Simulation summary

clean (110) surface of GaAs, surface As atom (bonded to H and 3 Ga; 0.6 Å below the adsorbate-free surface's top heavy atom) beside the adsorbed product of the step N2H4 → NHNH2* + H* (N2H4 dissociates at a bond to H), coverage 0.74 per nm² by PBEsol ΔSCF on r2SCAN+rVV10 geometries (remark: its lab check passed, but had no case like this; its calibration, in a metal, may not carry over; the product may have lower forms) => binding energy E$_b$ of the arsenic 3d5/2 level with respect to the vacuum level of the surface without adsorbates (calibrated to one measured line) 46.20 eV